First-principles data

Compound & Space group & System & Method & Remark & Result \\
\hline
Y₂NiZn & - & (110) slab, about 10 Å thick, with Lu for the outermost Y & HSE12 & - & calculated energy band gap 0.00 eV \\
Mg2MnI6 & P-31m & sheet, 1 layer & r²SCAN+rVV10 & - & highest spin magnetic moment among all atomic sites 4.633 Bohr magnetons \\
Ge₃Si₂C₃ & #42 & neutral v_Si, 64-atom cell & HSEsol & - & calculated largest eigenvalue gap in the neighborhood of the Fermi level 0.558 eV; calculated E_gap (HOMO-LUMO) 0.558 eV \\
YMnVSi₂(100) & #119 & 7.6 Å film & PBEsol & doubtful & mean density of states in a window of roughly ±0.2 eV centred on EF 0.751 states/eV per atom; spin polarisation near the Fermi level -12.05 %; highest spin magnetic moment among all atomic sites 1.925 Bohr magnetons \\
NbRh & #123 & Pd_Rh, 12.5% Pd & BEEF-vdW & - & mean density of states in a window of roughly ±0.4 eV centred on EF 0.863 states/eV per atom \\
TiMoS₂Se₂ & #156 & - & r2SCAN & - & mean density of states in a window of roughly ±0.4 eV centred on EF 0.262 states/eV per atom \\
BaSrSbI & R3m & (11-20) surface, 7.3 Å film & LDA & - & E_vac − E_VBM 2.99 eV \\
Ba₆SbAsCl₂Br₄ & #139 & - & PBEsol & - & volume 40.2 Å³/atom \\
HfPd5Al & P4/mmm & neutral Al-on-Pd antisite (11-fold site), 56-atom cell, from the pure elements & HSE06 & doubtful: it includes the strain energy of another functional's geometry & formation energy 0.45 eV \\
InNH5OF4 & P-1 & neutral F vacancy (site 4 of 4), 24-atom cell & r²SCAN0 & - & calculated largest eigenvalue gap in the neighborhood of the Fermi level 4.259 eV; calculated E_gap (HOMO-LUMO) 2.278 eV; net spin magnetic moment per cell 0.996 Bohr magnetons; highest spin magnetic moment among all atomic sites 0.422 Bohr magnetons \\
Ta₆V₇ & #166 & - & PBEsol & - & elastic stiffness c33 299.1 GPa; elastic stiffness c44 57.47 GPa; Poisson's ratio (Voigt–Reuss–Hill average) 0.375; longitudinal acoustic velocity (polycrystalline average) 4.874 km s⁻¹; transverse sound velocity vt of the polycrystalline aggregate 2.178 km s⁻¹; Debye temperature from elastic constants 294.9 K \\
FeCo2NiB4 & Pm & Al substituting for B (site 3 of 4), 1 in 16 & r2SCAN & - & ΔE_sub 2.23 eV \\
CoCrP₂(001) & #11 & 11.6 Å film & LDA & doubtful: it includes the strain energy of another functional's geometry & surface formation energy 2.32 J/m² \\
AgCu₂PS₄ & #31 & Pb_Ag, 1 in 4 & r²SCAN+SOC & doubtful: it includes the strain energy of another functional's geometry & ΔE_sub 1.28 eV \\
SrLaCu₂Sb₂ & #164 & - & HSE12 & - & mean density of states in a window of roughly ±0.4 eV centred on EF 0.295 states/eV per atom \\
VTe₂H & #160 & two-dimensional crystal, 1 layer & HSE06+D3 & - & E_vac − E_VBM 5.22 eV \\